Simulation summary

crystal; case; functional; remark; result
the reaction chd* → cyclo[CH2CHCHCHCHCH]* + H* on Rh(111) precovered with 6.0 Cl per nm²; 1.01 nm² cell, chd: 1,3-cyclohexadiene; rev-vdW-DF2; "this method missed its lab check on clean surfaces' barriers; the layer rearranges into a higher form than its reference, and a lower one may exist"; activation energy (Ea) relative to the adsorbed reactant state 0.23 eV
reaction Ta((CH3)3CN)(N(CH3)2)(NH2)* → Ta((CH3)3CN)(HN(CH3)2)(NH)* on N-terminated ε-TaN(10-11); -; rev-vdW-DF2; this method missed its lab check; activation energy (Ea) relative to the adsorbed reactant state 1.41 eV
reaction Ti(CH3)2Cp2* → Ti(CH2)(CH3)Cp2* + H* on Si/Ti-terminated Ti5Si3(0001); -; r²SCAN+rVV10//rev-vdW-DF2; "the same calculation in rev-vdW-DF2 missed its lab check; run without spin, with rev-vdW-DF2's change with spin added; the program warned about an electronic state; only an estimate, as no saddle converged"; "activation energy (Ea) relative to the adsorbed reactant state 0.71 eV; transition-state level on the energy profile, with the gas-phase reactant as zero -1.22 eV"
reaction CoCp(CO)2* → Co(cyclo[CCHCHCHCH])(CO)2* + H* on Co/Si-terminated CoSi2(110); -; rev-vdW-DF2; "this method missed its lab check; it probably has a faster way to split"; "activation energy (Ea) relative to the adsorbed reactant state 0.99 eV; transition-state level on the energy profile, with the gas-phase reactant as zero -0.82 eV"
reaction Cu(iPr-amd)* → Cu(CH3CH(CH2)NC(CH3)NCH(CH3)CH3)* + H* on Al-terminated θ-CuAl2(001) precovered with 5.5 C2H5 per nm²; 1.83 nm² cell, iPr-amd: N,N'-diisopropylacetamidinate; r²SCAN+rVV10//rev-vdW-DF2; "the same calculation in rev-vdW-DF2 missed its lab check on clean surfaces' barriers; the surface itself rearranges; the layer rearranges into a higher form than its reference, and a lower one may exist; an adsorbed state may be short-lived"; activation energy (Ea) relative to the adsorbed reactant state 1.90 eV
splitting of Mo(C6H6)2* into Mo(C6H6)* and C6H6* on the (110) face of molybdenum with preadsorbed oxygen at 4.6 × 10¹⁴ cm⁻²; simulation cell of 1.75 nm² in the surface plane; r²SCAN+rVV10//rev-vdW-DF2; "the same calculation in rev-vdW-DF2 missed its lab check on clean surfaces' barriers; the path may rise further; only an estimate, as no saddle converged"; activation energy (Ea) relative to the adsorbed reactant state 0.62 eV
the reaction RuCl4* → RuCl3* + Cl* on Al-terminated RuAl(100) precovered with 5.6 Cl per nm²; 1.07 nm² cell; optB88-vdW//rev-vdW-DF2; "the same calculation in rev-vdW-DF2 missed its lab check on clean surfaces' barriers; the barrier may be too high, as the path starts above the reactants' lowest state; the layer rearranges into a higher form than its reference, and a lower one may exist; the search may have missed a lower arrangement of the layer"; "activation energy (Ea) relative to the adsorbed reactant state 0.84 eV; transition-state level on the energy profile, with the gas-phase reactant as zero -4.12 eV; transition-state destabilisation relative to the clean surface, both energies referenced to the gas (positive = less stable) 2.35 eV"
CH3CH2I* decomposition into C2H5* and I* on ruthenium (0001) precovered with 4.9 C2H5 nm⁻²; simulation cell of 1.02 nm² in the surface plane; optB88-vdW//rev-vdW-DF2; "the same calculation in rev-vdW-DF2 missed its lab check on clean surfaces' barriers; the layer has a lower arrangement that the search missed; the program warned about an electronic state; the search may have missed a lower arrangement of the layer"; "activation energy (Ea) relative to the adsorbed reactant state 0.38 eV; ETS − E(separately adsorbed products) 1.91 eV; transition-state destabilisation relative to the clean surface, both energies referenced to the gas (positive = less stable) 0.76 eV"
the reaction CH3NCHC(CH2)OH* → CH3NCHC(CH2)O* + H* on Ni/Si-terminated NiSi(010) (axes b < a < c); -; r²SCAN+rVV10//rev-vdW-DF2; the same calculation in rev-vdW-DF2 missed its lab check; "activation energy (Ea) relative to the adsorbed reactant state 0.32 eV; transition-state level on the energy profile, with the gas-phase reactant as zero -2.91 eV"
dissociation of Al(CH3)2Cl* into Al(CH3)2* and Cl* on the Al-terminated Al3Ti(110) surface precovered with 17.1 Al atoms/nm²; simulation cell of 1.4 nm² in the surface plane; r²SCAN+rVV10//rev-vdW-DF2; the same calculation in rev-vdW-DF2 missed its lab check on clean surfaces' barriers; "activation energy (Ea) relative to the adsorbed reactant state 0.34 eV; transition-state level on the energy profile, with the gas-phase reactant as zero -0.56 eV"
Al(C2H5)3* ⟶ Al(C2H5)2* + C2H5* on Al/Ni-terminated NiAl(110) with an iPr-amd areal density of 1.2 per nm²; 1.64 nm² cell, iPr-amd: N,N'-diisopropylacetamidinate; r²SCAN+rVV10//rev-vdW-DF2; "the same calculation in rev-vdW-DF2 missed its lab check on clean surfaces' barriers; the layer rearranges into a higher form than its reference, and a lower one may exist; an earlier saddle may be higher"; activation energy (Ea) relative to the adsorbed reactant state 0.22 eV
Cl-loss step SiBr3Cl* → SiBr3* + Cl* on the ScSi(010) slab (Sc/Si-terminated, bulk cell edges c < a < b); -; optB88-vdW//rev-vdW-DF2; "the same calculation in rev-vdW-DF2 missed its lab check; the path may rise further; it probably has a faster way to split; only an estimate, as no saddle converged; further bonds break past the saddle"; "activation energy (Ea) relative to the adsorbed reactant state 0.00 eV; transition-state level on the energy profile, with the gas-phase reactant as zero -3.43 eV"
bond cleavage in SiHCH3* to yield CH3* and SiH* on the Si-terminated HfSi(210) slab (bulk cell with b < c < a); -; r²SCAN+rVV10//rev-vdW-DF2; the same calculation in rev-vdW-DF2 missed its lab check; activation energy (Ea) relative to the adsorbed reactant state 1.13 eV
the reaction HCl* → Cl* + H* on Si-terminated tetragonal WSi2(112) precovered with 12.1 F per nm²; 1.24 nm² cell; r²SCAN+rVV10//rev-vdW-DF2; "the same calculation in rev-vdW-DF2 missed its lab check on clean surfaces' barriers; the surface itself rearranges; the layer has a lower arrangement that the search missed; the layer rearranges into a higher form than its reference, and a lower one may exist; the search may have missed a lower arrangement of the layer; may include a further rebuilding of the surface; the saddle is mainly another motion than the bond's breaking"; activation energy (Ea) relative to the adsorbed reactant state 0.96 eV
reaction MeCpH* → (MeCp)* + H* on the Ir(100) surface; MeCpH: 1-methylcyclopentadiene; optB88-vdW//rev-vdW-DF2; the same calculation in rev-vdW-DF2 missed its lab check; "activation energy (Ea) relative to the adsorbed reactant state 0.39 eV; transition-state level on the energy profile, with the gas-phase reactant as zero -2.57 eV"
decomposition of surface-bound CH3N(CH3)CH2CH(O)N(CH3)CH3 to surface-bound CH3N(CH3)CH2CHN(CH3)CH3 and oxygen adatom on Co(0001); -; optB88-vdW//rev-vdW-DF2; the same calculation in rev-vdW-DF2 missed its lab check; activation energy (Ea) relative to the adsorbed reactant state 0.57 eV